First-principles data

When W2Pt3Pd(110) (Pmm2) (slab thickness = 6.8 Å) is calculated with HSE06, the mean density of states in a window of roughly ±0.2 eV centred on E_F is 0.503 states/eV per atom.
When SrAu3Sn3(001) (Pmmn) (slab thickness = 9.5 Å) is calculated with SOGGA (remark: doubtful), the mean density of states in a window of roughly ±0.2 eV centred on E_F is 0.319 states/eV per atom.
When YCo2Si2(100) (I4/mmm) (slab thickness = 9.6 Å) is calculated with HSE06, the mean density of states in a window of roughly ±0.2 eV centred on E_F is 0.354 states/eV per atom.
When a slab model of the (100) surface of Ti2RuSi2 (approximately 9 Å thick, indexed in the ordered unit cell, with Hf on the outermost Ti sites) is calculated with MS1, the mean density of states in a window of roughly ±0.2 eV centred on E_F is 0.564 states/eV per atom.
When Mo3Ru2Ni(11-20) (P-6m2) (slab thickness = 8.2 Å) is calculated with LDA, the mean density of states in a window of roughly ±0.2 eV centred on E_F is 1.081 states/eV per atom.
We ran PBEsol on Ti4MoBi(110) (C2/m) (slab thickness = 12.9 Å) and found that its mean density of states in a window of roughly ±0.2 eV centred on E_F is 0.945 states/eV per atom.
When FePt4(10-11) (R-3m) (slab thickness = 4.7 Å) is calculated with PBEsol, the mean density of states in a window of roughly ±0.2 eV centred on E_F is 1.179 states/eV per atom, the spin polarisation of the electronic states near the Fermi level is -12.53 % and the largest local magnetic moment (spin contribution) is 3.139 Bohr magnetons.
We ran r2SCAN+SOC on Y4CuIn(010) (P2_1/m) (slab thickness = 13.9 Å) and found that its mean density of states in a window of roughly ±0.2 eV centred on E_F is 1.046 states/eV per atom.
When the (0001) surface of TiAl (R-3m) (9.1 Å film) is calculated with r2SCAN, the mean density of states in a window of roughly ±0.2 eV centred on E_F is 0.408 states/eV per atom.
We ran r2SCAN+rVV10 on WPt2Ni2(110) (C2/m) (slab thickness = 9.5 Å) and found that its mean density of states in a window of roughly ±0.2 eV centred on E_F is 0.803 states/eV per atom.
When CaCu2Al2(100) (I4/mmm) (slab thickness = 8.3 Å) is calculated with HISS (remark: doubtful), the mean density of states in a window of roughly ±0.2 eV centred on E_F is 0.390 states/eV per atom.
When Mg2YAs2(0001) (P-3m1) (slab thickness = 13.7 Å) is calculated with HSEsol, the mean density of states in a window of roughly ±0.2 eV centred on E_F is 0.373 states/eV per atom.
We ran vdW-DF3-opt2 on Zr6VGa2 (P-62m) and found that its mean density of states in a window of roughly ±0.2 eV centred on E_F is 1.027 states/eV per atom.
We ran PBEsol on Cu8P (I4/mmm) and found that its mean density of states in a window of roughly ±0.2 eV centred on E_F is 0.323 states/eV per atom, its G_H is 48.76 GPa, its modulus of elasticity (Hill average) is 133.2 GPa, its elastic constant C11 is 252.0 GPa, its elastic constant C12 is 101.2 GPa and its elastic constant C13 is 144.7 GPa.
We ran PBEsol on CoCu2Al2(110) (I4mm) (slab thickness = 8.4 Å) and found that its mean density of states in a window of roughly ±0.2 eV centred on E_F is 0.579 states/eV per atom and its largest local magnetic moment (spin contribution) is 0.000 Bohr magnetons.
When a slab model of the (110) surface of Sr4Mg3 (thickness ≈ 9 Å, Zn substituted for the outermost Mg) is calculated with PBEsol (remark: doubtful), the mean density of states in a window of roughly ±0.2 eV centred on E_F is 0.811 states/eV per atom.
When CoPdGe2Si2(11-20) (R3m) (slab thickness = 5.9 Å) is calculated with HSEsol, the mean density of states in a window of roughly ±0.2 eV centred on E_F is 0.339 states/eV per atom.
We ran WC on PdNiCu2 (R-3m) and found that its mean density of states in a window of roughly ±0.2 eV centred on E_F is 0.722 states/eV per atom, its average Fermi velocity is 4.126 10⁵ m/s and its largest local magnetic moment (spin contribution) is 0.000 Bohr magnetons.
When the (110) surface of In3Se4 (C2/m) (7.6 Å film) is calculated with HSE03, the mean density of states in a window of roughly ±0.2 eV centred on E_F is 0.282 states/eV per atom.
When K2MgCoH6 (P-3m1) is calculated with SG4, the mean density of states in a window of roughly ±0.2 eV centred on E_F is 0.291 states/eV per atom.
We ran HSE06 on Ti4CoAg(110) (P4/mmm) (slab thickness = 8.3 Å) and found that its mean density of states in a window of roughly ±0.2 eV centred on E_F is 0.466 states/eV per atom, its spin polarisation of the electronic states near the Fermi level is 4.96 % and its largest local magnetic moment (spin contribution) is 1.733 Bohr magnetons.
When SrRu2Ge2 (I4/mmm) is calculated with OFR2, the mean density of states in a window of roughly ±0.2 eV centred on E_F is 0.427 states/eV per atom.
When the (100) surface of Sc2Ti2Sn2O (I4/mmm) (6.2 Å film) is calculated with PBEsol, the mean density of states in a window of roughly ±0.2 eV centred on E_F is 1.230 states/eV per atom.
When the (110) surface of Heusler HfPd2Sn (Fm-3m) (4.6 Å film) is calculated with r2SCAN+SOC, the mean density of states in a window of roughly ±0.2 eV centred on E_F is 0.658 states/eV per atom.
When AgZnGa(11-20) (P3m1) (slab thickness = 5.8 Å) is calculated with r2SCAN (remark: doubtful), the mean density of states in a window of roughly ±0.2 eV centred on E_F is 0.350 states/eV per atom.
We ran r2SCAN on Hf3TaFe4 (P4/mmm) and found that its mean density of states in a window of roughly ±0.2 eV centred on E_F is 0.447 states/eV per atom, its spin polarisation of the electronic states near the Fermi level is 53.32 % and its largest local magnetic moment (spin contribution) is 1.268 Bohr magnetons.
We ran TM on YPtZnAl2 (I4mm) and found that its mean density of states in a window of roughly ±0.2 eV centred on E_F is 0.503 states/eV per atom.
When RhIn2 (Fm-3m) is calculated with optB88-vdW, the mean density of states in a window of roughly ±0.2 eV centred on E_F is 0.519 states/eV per atom and the average Fermi velocity is 8.443 10⁵ m/s.
We ran MS1 on the (110) surface of Ti5S4 (I4/m) (19.7 Å film) and found that its mean density of states in a window of roughly ±0.2 eV centred on E_F is 0.681 states/eV per atom.
We ran HSE06 on CaScBi2(10-10) (R-3m) (slab thickness = 12.2 Å) (remark: doubtful) and found that its mean density of states in a window of roughly ±0.2 eV centred on E_F is 0.203 states/eV per atom.
We ran PBEsol on a (001) film of CeSbTe (about 9 Å thick, with S for the outermost Te) and found that its mean density of states in a window of roughly ±0.2 eV centred on E_F is 3.010 states/eV per atom, its spin polarisation of the electronic states near the Fermi level is 88.66 % and its largest local magnetic moment (spin contribution) is 0.770 Bohr magnetons.
We ran r2SCAN on Ta2NbCo9(0001) (R-3m) (slab thickness = 18.5 Å) and found that its mean density of states in a window of roughly ±0.2 eV centred on E_F is 0.482 states/eV per atom, its spin polarisation of the electronic states near the Fermi level is -64.16 % and its largest local magnetic moment (spin contribution) is 1.412 Bohr magnetons.